{"formula": "α-cristobalite SiO2(101) with 4.9 Q3 silanols (single Si-OH) per nm²", "case": "reaction O-WF5* + H2O + H2O → O-WF4(OH)* + HF + H2O (co-reactant's ligand exchange; following O-H* + WF6 → O-WF5* + HF; the grafted W is bonded to one O of the surface), 1.63 nm² cell", "xc": "RPBE//r²SCAN+rVV10", "remark": "r2SCAN+rVV10 missed its lab check on barriers", "energy barrier measured from the adsorbed state [eV]": 1.07, "ΔE_TS with reactants at infinite separation as reference [eV]": 0.32, "activation energy of the reverse reaction starting from the adsorbed products [eV]": 0.96, "effective energy barrier including the desorption step (largest climb from any state to any later state) [eV]": 1.32}
{"formula": "Si(100)-(2×1):H with one H per dimer atom", "case": "reaction Si-H* + Mo(NMe2)4 → Si-NMe2* + MoH(NMe2)3 (Mo(NMe2)4 = tetrakis(dimethylamido)molybdenum), 1.18 nm² cell", "xc": "rev-vdW-DF2//r²SCAN+rVV10", "remark": "r2SCAN+rVV10 missed its lab check on barriers; an electron probably moves on adsorption; from a constrained structure, not a true saddle", "reaction barrier from the adsorbed state [eV]": 0.95}
{"formula": "(2×1) phase of H-covered Si(001)", "case": "reaction SnH4(g) + H* → SnH3* + H2(g) (exchange with a surface group; the two bonds swap partners) at a surface Ge atom next to Si, 2.36 nm² cell", "xc": "ωB97M-V//r²SCAN+rVV10 with a CCSD(T) cluster correction", "remark": "not checked against measurements", "energy barrier measured from the adsorbed state [eV]": 2.19, "ΔE_TS with reactants at infinite separation as reference [eV]": 1.88, "activation energy of the reverse reaction starting from the adsorbed products [eV]": 2.64, "effective energy barrier including the desorption step (largest climb from any state to any later state) [eV]": 2.19}
{"formula": "bare Cu(111)", "case": "reaction HfCl4 → HfCl3* + Cl*, 0.88 nm² cell", "xc": "RPBE//r²SCAN+rVV10", "remark": "r2SCAN+rVV10 missed its lab check on barriers", "reaction barrier from the adsorbed state [eV]": -0.05, "ΔE‡ relative to the separated reactants [eV]": 0.81}
{"formula": "β-Si3N4(0001) with 6.0 NH2 and 6.0 NH per nm²", "case": "etch step (*N)2(*NH)SiF + HF(g) → (*N)(*NH)SiF2 + *NH (HF breaking the Si-N back bond (to *N), with a neighbouring group of the surface as the proton's relay), 1.50 nm² cell", "xc": "HSE06-D3(BJ)//r²SCAN+rVV10", "remark": "r2SCAN+rVV10 missed its lab check on barriers", "energy barrier from the adsorbed state [eV]": 2.31, "saddle-point energy relative to the separated reactants [eV]": 1.59, "energy barrier for the back reaction [eV]": 1.40}
{"formula": "amorphous Si2N2O with 1.7 NH2, 3.4 OH and 3.4 NH per nm²", "case": "reaction C3H9OSi* + H* → C3H10OSi at a full inhibitor layer of (dimethylamino)trimethylsilane (bound by SiMe3(NMe2) + H* → SiC3H9* + C2H7N; 2.5 per nm²), 1.18 nm² cell", "xc": "rev-vdW-DF2//r²SCAN+rVV10", "remark": "r2SCAN+rVV10 missed its lab check on layers' densities and losses; from a constrained structure, not a true saddle; its edge-sharing tetrahedra may be unusually reactive; one patch of a glass that a learned potential made; the slab has a lower form", "activation barrier [eV]": 3.35}
{"formula": "clean W(110) surface", "case": "reaction [C4H10O3P]H* + MoO2Cl2 → [C4H10O3P]MoOCl2(OH)* at a full inhibitor layer of butylphosphonic acid (bound by BuPO3H2 → PC4H10O3* + ½ H2; 5.4 per nm²), 1.48 nm² cell", "xc": "optB88-vdW//r²SCAN+rVV10", "remark": "not checked against measurements; the adsorbed precursor is ionized, so this holds only at about one per cell", "reaction barrier from the adsorbed state [eV]": 0.83}
{"formula": "otherwise clean Si(001)-2×1", "case": "reaction H* + H* → H2(g) (recombinative desorption) at the two atoms of one dimer (Si-H and Sn-H), 2.36 nm² cell", "xc": "rev-vdW-DF2//r²SCAN+rVV10", "remark": "r2SCAN+rVV10 missed its lab check on barriers; the surface rearranged as it relaxed", "activation energy [eV]": 1.38, "activation energy of the reverse reaction starting from the adsorbed products [eV]": 0.49}